Simulation summary

Pd3NiSi4 (space group Pm), neutral Ni vacancy, 32-atom cell, from the pure elements by DFT-PBEsol => energy of formation 1.91 eV
Fe7Pt3Ni2 (space group P2/m), W substituting for Fe (site 4 of 5), 1 in 14 by v2-sregTM => mean density of states in a window of roughly ±0.4 eV centred on EF 0.768 states/eV per atom, DOS spin polarization near EF -44.18 %, net spin magnetic moment per cell 38.91 μ_B, maximum local spin moment 2.851 μ_B
Y2IrRh (space group P4/mmm), neutral Ir vacancy, 32-atom cell by r2SCAN+SOC => mean density of states in a window of roughly ±0.4 eV centred on EF 0.448 states/eV per atom
Y4SiPTe2 (space group P2/m), neutral Te-on-Si antisite, 32-atom simulation cell by DFT (r2SCAN) => mean density of states in a window of roughly ±0.4 eV centred on EF 0.318 states/eV per atom
AgAu5 (space group P-1) by DFT-PBEsol (remark: doubtful: the k-mesh, or the interpolation on it, may be too coarse) => unit-cell parameter a 2.902 Å, b-axis lattice constant 5.733 Å, c lattice constant 6.440 Å
Pd4CuSn (space group C2/m), (010) slab, film thickness 12.9 Å by MACE-MPA-0 (machine-learned potential) => γ_surf 1.30 J m-2
SnGe7C2 (space group I-4m2) by DFT-PBEsol => lowest optical phonon frequency at Γ (imaginary shown as negative) 30.64 cm-1
Hf3TiC2S2 (space group P3m1) by OFR2 => mean density of states in a window of roughly ±0.4 eV centred on EF 0.246 states/eV per atom
ScRuGa (space group P-62m), neutral Sc-on-Ru antisite, 27-atom simulation cell by DFT (r2SCAN) => mean density of states in a window of roughly ±0.4 eV centred on EF 0.539 states/eV per atom
TlHF2 (space group C2/m) by DFT-PBEsol => conduction-band effective mass 0.59 mₑ
ZnP2O4H4 (space group Pmma), neutral P interstitial, 44-atom simulation cell by r2SCAN+D3(BJ)-ATM => calculated largest gap near EF 1.946 eV, calculated energy gap between occupied and unoccupied states 1.802 eV
Y5Ge6 (space group Cmmm) by MACE-MPA-0 (machine-learned potential) (remark: doubtful: the cell is unstable against strain in DFT) => bulk modulus B 77 GPa
NaO (space group Immm), (100) surface, 12.5 Å film by MGGAC => ionization potential 3.44 eV
NaLiCuF6 (space group P312) by DFT-PBEsol => ΔEf -1.92 eV atom⁻¹
MgZnSi2P4 (space group I-4), In substituting for Mg, 1 in 5 by DFT (r2SCAN) => unit-cell parameter a 5.522 Å, c lattice constant 10.45 Å, ⟨d⟩ from the doped site to its 4 NNs 2.534 Å, relative change in volume per atom 0.036 %
HgZnSe2 (space group Pmn2_1), neutral vacant Zn site, vs. pure elements, 32 atoms/cell by PET-MAD-S 1.6+D3(BJ) (machine-learned potential) => energy of formation 2.97 eV
ZnHg3Se4 (space group Cm) by hybrid DFT (HSE06) => ΔEf -0.44 eV atom⁻¹
Mg3N2 (space group Ia-3), Fe substituting for Mg, 1 in 24 by r2SCAN+rVV10 => ΔE_sub 2.16 eV
V3FeGaSe8 (space group R3m), neutral vacant Se site (next to 1 Ga and 3 V), 26-atom simulation cell by PBEsol+DMFT => largest local d moment surviving at long times in the paramagnet 2.390 μ_B, maximum instantaneous local moment of a d shell 2.711 μ_B
BaCd (space group Pm-3m), (110) surface, 14.7 Å film by DFT (r2SCAN) => γ_surf 0.47 J m-2
Tl6SePo2 (space group C2/m), (100) slab, film thickness 8.9 Å by DFT-PBEsol => mean density of states in a window of roughly ±0.2 eV centred on EF 0.106 states/eV per atom
Zr5Pb3P (space group P63/mcm), neutral Zr vacancy (17-fold site), 36-atom cell by HSEsol => mean density of states in a window of roughly ±0.4 eV centred on EF 0.466 states/eV per atom
MgCo2P2 (space group I4/mmm), Fe on the Co site, 1 of 10 replaced by MGGAC => mean density of states in a window of roughly ±0.4 eV centred on EF 0.515 states/eV per atom
Cd8O2SeS5 (space group Pm) by BEEF-vdW => ΔEf -0.76 eV atom⁻¹
pyrite-type magnesium peroxide, (110) slab, film thickness 5.1 Å by hybrid DFT (HSE06) => electron affinity (EA) 1.92 eV
Pt3Cu2 (space group P-3m1), (10-10) surface, 7.0 Å film by hybrid DFT (HSE06) (remark: doubtful: it includes the strain energy of another functional's geometry) => γ_surf 2.12 J m-2
MnB (space group Cmcm), (100) surface, 7.3 Å film by SOGGA => net magnetic moment μ 1.09 μB/atom
KNaPdSe2 (space group Cmc21), (110) surface, 3.6 Å film by HISS => ionization potential 4.19 eV
PtNi3Si4 (space group P2_1/m), (001) slab, film thickness 11.3 Å by DFT-PBEsol => mean density of states in a window of roughly ±0.2 eV centred on EF 0.335 states/eV per atom
ScAgF4 (space group P2_1/c), (110) slab, film thickness 9.7 Å by AM05 => ionization potential 6.42 eV
Ti6Nb3Fe2Co (space group Cmmm) by DFT (r2SCAN) => mean density of states in a window of roughly ±0.4 eV centred on EF 0.810 states/eV per atom, DOS spin polarization near EF 4.29 %, maximum local spin moment 1.336 μ_B
MgPd7As2Te2 (space group I4/mmm), Ge substituting for As, 1 in 4 by DFT-PBEsol => mean density of states in a window of roughly ±0.4 eV centred on EF 0.420 states/eV per atom